Computed values

Crystal & Symmetry & System & Method & Result \\
\hline
Au₂GeSiS₄ & Fmm2 & in the Ag₂GeSiS₄ lattice & r2SCAN & average nearest-neighbor distance ⟨dNN⟩ 2.263 angstrom; avg. NN distance at the Au site (4 neighbors) 2.578 angstrom \\
CsNdS₂ & P6₃/mmc & +3% (0001) biaxial strain, out-of-plane dimension fixed & PBEsol & average nearest-neighbor distance ⟨dNN⟩ 3.024 angstrom; shortest S–X distance (X in the first shell) 2.853 angstrom; longest S–neighbour distance in the first coordination sphere 2.853 angstrom \\
tetragonal PbTiO₃ & P4mm & +1.5% [001]/[100] shear strain & r2SCAN & average nearest-neighbor distance ⟨dNN⟩ 1.978 angstrom; shortest Pb–X distance (X in the first shell) 2.468 angstrom; longest Pb–neighbour distance in the first coordination sphere 2.841 angstrom \\
Zn₂HgAsI₃ & Pm & +2.4% (010) biaxial strain, out-of-plane dimension fixed & HSE06 & average nearest-neighbor distance ⟨dNN⟩ 2.575 angstrom; shortest Hg–X distance (X in the first shell) 2.511 angstrom; longest Hg–neighbour distance in the first coordination sphere 2.511 angstrom \\
cubic Mg₂Si & - & +4.5% [001]/[110] shear strain & r2SCAN & average nearest-neighbor distance ⟨dNN⟩ 2.693 angstrom; shortest Si–X distance (X in the first shell) 2.693 angstrom; longest Si–neighbour distance in the first coordination sphere 2.791 angstrom \\
BAl₄As₄Sb & I-4m2 & +1.5% [100]/[001] shear strain & HSE06 & average nearest-neighbor distance ⟨dNN⟩ 2.395 angstrom; shortest B–X distance (X in the first shell) 2.245 angstrom; longest B–neighbour distance in the first coordination sphere 2.273 angstrom \\
Sc₃FeO & Pm-3m & -1.5% (111) biaxial strain, out-of-plane dimension fixed & r2SCAN & average nearest-neighbor distance ⟨dNN⟩ 2.330 angstrom; shortest O–X distance (X in the first shell) 2.154 angstrom; longest O–neighbour distance in the first coordination sphere 2.154 angstrom \\
AgHg₂InS₄ & I-42m & +3% [001] uniaxial strain, lateral dimensions fixed & r2SCAN & average nearest-neighbor distance ⟨dNN⟩ 2.536 angstrom; shortest In–X distance (X in the first shell) 2.503 angstrom; longest In–neighbour distance in the first coordination sphere 2.503 angstrom \\